Computed values

rhombohedral Zr3VS8 (R-3m), atomically thin sheet, 1 monolayer by HSE06+D3(BJ) (remark: doubtful) => conduction band minimum below the vacuum level 5.72 eV
rhombohedral ZnAl2SnO6 (R3), neutral zinc-on-aluminum antisite defect (site 2 of 2), 40 atoms per supercell by PBEsol+D3(BJ) => total spin moment per cell 0.953 Bohr magnetons, largest atomic spin magnetic moment 0.069 Bohr magnetons
trigonal Sr3TaTi2O9 (P-3m1), neutral oxygen monovacancy (next to 2 Ti), 30 atoms per supercell by r2SCAN meta-GGA => density of states within about 0.4 eV of the Fermi energy 0.289 states/eV per atom
rhombohedral Ba3MgLa3Se8 (R-3m), neutral selenium monovacancy (6-fold site), 30 atoms per supercell by DFT (PBEsol) => density of states within about 0.4 eV of the Fermi energy 0.349 states/eV per atom
tetragonal GaB4P4Sb (I-4) by DFT (PBEsol) => atomic volume 14.1 Å³/atom
rhombohedral Pt3Ag3Te8 (R-3m), substitutional selenium impurity at the tellurium site (next to 1 Ag and 3 Pt), 1 of 16 replaced by r2SCAN-L => density of states within about 0.4 eV of the Fermi energy 0.532 states/eV per atom
orthorhombic Mg2Au3Cu (Cmmm) by DFT (PBEsol) => bulk modulus B 111 GPa
orthorhombic Ca2Ni (Pnma) by r2SCAN meta-GGA => density of states within about 0.4 eV of the Fermi energy 0.784 states/eV per atom
As4Sb4TeSe5 (P2/m) by HSE06 hybrid DFT (remark: doubtful: it includes the strain energy of another functional's geometry) => excess enthalpy over a mechanical mixture of R-3m As2Sb2Te3 and R-3m As2Sb2Se3 16.25 meV atom⁻¹
SrMg4AgZn2 (R-3m), Cd substituting for Ag, 1 in 4 by r2SCAN+D3(BJ)-ATM => density of states within about 0.4 eV of the Fermi energy 0.382 states/eV per atom
tetragonal BaZn2Sb2 (I4/mmm), substitutional sulfur impurity at the antimony site, 1 of 10 replaced by DFT (PBEsol) => substitution energy E_sub -0.85 eV
hexagonal Sc2CoAl3 (P6_3/mmc) by MACE-MPA-0 (machine-learned potential) => arithmetic mean of the Voigt and Reuss shear moduli 64.09 GPa, modulus of elasticity (Hill average) 160.8 GPa, elastic modulus C11 179.1 GPa, elastic modulus C12 65.87 GPa, elastic modulus C13 71.27 GPa, elastic modulus C33 213.1 GPa
Co3Pd2Ni3 (R3m), (11-20) surface, 6.4 Å film by r2SCAN+rVV10 => WF 4.54 eV
orthorhombic YPdGe2 (Cmcm) by SevenNet-l3i5 (machine-learned potential) => atomic volume 19.9 Å³/atom
Mo2S2SeTe, substitutional arsenic impurity at the sulfur site (site 2 of 2) in a sheet, 25% As doping by r2SCAN+rVV10 => calculated largest E_g near the Fermi energy 1.182 eV, calculated gap between the highest occupied and lowest unoccupied levels 0.000 eV
Zr2TiGeO8 (C222), neutral Zr vacancy, 48-atom cell by HSE06 hybrid DFT => calculated largest E_g near the Fermi energy 1.644 eV, calculated gap between the highest occupied and lowest unoccupied levels 1.294 eV, total spin moment per cell 4 Bohr magnetons, largest atomic spin magnetic moment 0.662 Bohr magnetons
(0001)-oriented hexagonal Ru3Co surface (P6_3/mmc), 4.2-Å-thick slab by MS0 => density of states within about 0.2 eV of the Fermi energy 1.048 states/eV per atom, spin polarisation near the Fermi level -16.32 %, largest atomic spin magnetic moment 1.715 Bohr magnetons
Pt3CuAl2 (P4/mmm), (110) surface, 8.0 Å film by r2SCAN+SOC => density of states within about 0.2 eV of the Fermi energy 0.382 states/eV per atom
Ti3As (I-4), Nb substituting for Ti (next to 2 As and 10 Ti), 1 in 24 by DFT (PBEsol) => substitution energy E_sub 0.11 eV
Co3Al4 (R-3m), (10-11) surface, 10.2 Å film by r2SCAN meta-GGA => WF 4.08 eV
(11-20)-oriented rhombohedral Rh2Co5 surface (R-3m), 3.8-Å-thick slab by DFT (PBEsol) => average distance from each atom to its closest neighbor 2.341 Å, film thickness measured between the outermost atomic centers 2.520 Å, closest atom–atom distance 2.214 Å
rhombohedral RbLi2SbBr6 (R-3), substitutional lead impurity at the antimony site, 1 of 4 replaced by r2SCAN+rVV10 => substitution energy E_sub 0.00 eV
hexagonal TaAl2C2 (P6_3/mmc), neutral aluminum-on-tantalum antisite defect, 40-site supercell, all Δμ = 0 relative to the elemental phases by r2SCAN meta-GGA (remark: doubtful: it includes the strain energy of another functional's geometry) => formation energy 1.10 eV
tetragonal Fe2PtPdNi4 (P4/mmm) by DFT (PBEsol) => density of states within about 0.4 eV of the Fermi energy 0.909 states/eV per atom, spin polarisation near the Fermi level -56.84 %, largest atomic spin magnetic moment 3.071 Bohr magnetons
(010)-oriented orthorhombic VW2GeSi5 surface (Fmm2), 6.8-Å-thick slab by DFT (PBEsol) => calculated VBM–CBM gap 0.00 eV
tetragonal Y3Te2Se (I4/mmm) by SevenNet-0 (machine-learned potential) => atomic volume 27.9 Å³/atom
(110)-oriented orthorhombic CaLa3Pt2 surface (Pmc2_1), 8.6-Å-thick slab by vdW-DF-cx => WF 1.54 eV
tetragonal Ge11Si (P-4m2), neutral silicon monovacancy, 48-atom cell, Ge-rich growth conditions by r2SCAN meta-GGA => formation energy 2.79 eV
(100)-oriented monoclinic ordered In0.6Al0.4P surface (C2), 13.5-Å-thick slab by r2SCAN meta-GGA => ionization energy 4.81 eV
tetragonal Ti3Ru8Al5 (I4mm), substitutional germanium impurity at the aluminum site (site 1 of 5), 1 of 10 replaced by HSE06 hybrid DFT => density of states within about 0.4 eV of the Fermi energy 0.443 states/eV per atom
rhombohedral Nb7Rh (R-3m), neutral rhodium-on-niobium antisite defect (site 1 of 3), 32-atom cell, Nb-rich growth conditions by r2SCAN meta-GGA => formation energy 0.88 eV
trigonal InAlAsSb (P3m1) by GW (G0W0@HSE06) => calculated VBM–CBM gap 0.78 eV